Calculated properties

Within CCSD(T)//ωB97X-D3(BJ), the gas-phase dissociation SnH2(CF3) → SnH2 + CF3 (remark: not checked against measurements) is found to have a bond dissociation energy at 0 K of 1.65 eV.